DFT results

Compound; Symmetry; Case; Functional; Distance between B and its nearest neighbor O in the +3 charge state [Å]; Distance between B and its nearest neighbor O in the -1 charge state [Å]
alpha-quartz germanium oxide; P3121, trigonal; interstitial B atom; r2SCAN meta-GGA; 1.34; 1.32